| crystal | symmetry | functional | remark | ΔE$_{mix}$ vs. R3m CdZn$_2$S$_3$ and R3m CdMg$_2$S$_3$ [meV/atom] |
|---|---|---|---|---|
| Cd$_2$MgZn$_3$S$_6$ | Pm | B3PW91 | doubtful: it includes the strain energy of another functional's geometry | 2.807 |